compound	space group	functional	remark	highest Γ-point phonon frequency [cm⁻¹]
Lu$_4$N$_2$O$_3$	C2/m, monoclinic	PET-OMat-S+D3(BJ) (machine-learned potential)	without LO-TO splitting	725